formula  space group  case  method  remark  result
trigonal RbTlS  #156  -  r2SCAN  -  wavenumber of the lowest-lying optical phonon at the Brillouin zone centre (negative if imaginary) 62.89 cm^-1; mean phonon thermal conductivity κ<sub>ph</sub> at a temperature of 300 K 1.146 W/mK; basal-plane (⊥ c) lattice thermal conductivity at room temperature 1.246 W/mK; κ<sub>ph</sub> ∥ c at room temperature 0.947 W/mK; isotopically pure lattice thermal conductivity κ<sub>pure</sub> at room temperature, averaged over x, y and z 1.148 W/mK
rhombohedral ZnPbF<sub>6</sub>  #148  -  r2SCAN  without LO-TO splitting  top zone-centre optical mode 545 cm^-1
cubic ZrV<sub>3</sub>Ru<sub>4</sub>  #229  -  LDA (VWN)  -  magnetization M 0.13 Bohr magnetons per atom
monoclinic YInGaAlN<sub>4</sub>  #6  -  HISS  -  average volume per atom 13.2 Å^3/atom
tetragonal TaZr<sub>2</sub>Mo<sub>5</sub>  #139  -  r2SCAN  without LO-TO splitting  top zone-centre optical mode 238 cm^-1
Ti3AlB  Pm-3m  -  PBEsol  -  formation energy per atom -0.40 eV/atom
orthorhombic VMnIrNi  #47  +1% strain applied along the [100] axis  PBEsol  doubtful  DOS within ~0.2 eV of E<sub>F</sub> 0.793 states/eV per atom; average v<sub>F</sub> 3.261 10⁵ m/s; spin polarization ratio near the Fermi energy 3.58 %; largest single-site spin moment (m<sub>max</sub>) 1.924 μB; elastic strain energy 0.918 meV/atom; σ (uniaxial, tension positive) 2.302 GPa
rhombohedral Ca<sub>2</sub>FeAgO<sub>6</sub>  #148  in the unit cell of Sr<sub>2</sub>FeAgO<sub>6</sub>  HSE06  -  largest single-site spin moment (m<sub>max</sub>) 2.932 μB; DOS within ~0.2 eV of E<sub>F</sub> 0.114 states/eV per atom; spin polarization ratio near the Fermi energy 12.27 %
monoclinic MgSnP<sub>2</sub>O<sub>8</sub>  #12  (100)-plane biaxial strain: -1.5%, cell clamped out of plane  r2SCAN  without LO-TO splitting  top zone-centre optical mode 1261 cm^-1
trigonal TaV<sub>2</sub>SiC<sub>4</sub>  #156  -2% biaxial strain parallel to (10-10)  PBEsol  -  average volume per atom 11.3 Å^3/atom
tetragonal Cs<sub>6</sub>Au<sub>4</sub>BrCl  #139  -  HSE06  doubtful: it includes the strain energy of another functional's geometry  formation energy referenced to the P4/mmm phases of Cs<sub>3</sub>Au<sub>2</sub>Br and Cs<sub>3</sub>Au<sub>2</sub>Cl 1.446 meV/atom
tetragonal Ca<sub>2</sub>PdIn  #123  -  HSE06  doubtful: it includes the strain energy of another functional's geometry  formation energy per atom -0.59 eV/atom
trigonal In<sub>4</sub>NPAs<sub>2</sub>  #156  -1.5% biaxial strain parallel to (10-10)  PBEsol  -  wavenumber of the lowest-lying optical phonon at the Brillouin zone centre (negative if imaginary) 30.13 cm^-1
monoclinic CsRbLi<sub>4</sub>Cl<sub>6</sub>  #12  -  SCAN  -  formation energy per atom -2.14 eV/atom
Sn3Ge2Si3  Cm  -  GFN1-xTB (tight binding)  -  average volume per atom 26.3 Å^3/atom
tetragonal MgHgSi<sub>2</sub>Sb<sub>4</sub>  #82  -  r2SCAN  -  crystallographic density D<sub>x</sub> 5.263 g cm⁻³; mean nearest-neighbor separation 2.652 Å; lattice parameter a 6.352 Å; length of lattice vector c 12.02 Å; mean bond length between the Sb site and its 4 nearest neighbours 2.706 Å